With DFT (r2SCAN), we obtain for a Zn atom (bonded to 4 O; 3.78 Å from the defect) at an O vacancy holding one H (charge +1; as H on metal; the missing O was bonded to 1 In, 1 Ga and 2 Zn; nearest metals Zn at 2.0 Å, Zn at 2.0 Å, In at 2.2 Å, Ga at 2.5 Å and Zn at 3.4 Å) in amorphous phase of In-Ga-Zn-O with 1:1:2 cation stoichiometry (remark: not checked against measurements; a learned potential made the glass; without the cell's charged background, about 0.2 eV higher per unit of positive charge; with the core hole its sign may differ) a Zn 1s XPS binding energy shift (initial-state approximation) referenced to the mean of all Zn sites in the defect-free film of -0.15 eV and an initial-state ΔBE(Zn 1s) vs. the same atom without the defect of 0.06 eV. With transition-state theory with Eckart tunneling on PBE0-D3(BJ)//ωB97X-D3(BJ), we obtain for the gas-phase ligand exchange Si(CH3)3(N(CH3)2) + SiH3N(CH3)2 → Si(CH3)2(N(CH3)2)2 + SiH3CH3 (remark: not checked against measurements) a log10 rate constant (cm3 molecule-1 s-1, 100 °C, high-P limit) of -47.2, a log10 rate constant (cm3 molecule-1 s-1, 200 °C, high-P limit) of -41.0, a log10 rate constant (cm3 molecule-1 s-1, 300 °C, high-P limit) of -36.9 and a log10 rate constant (cm3 molecule-1 s-1, 400 °C, high-P limit) of -34.1.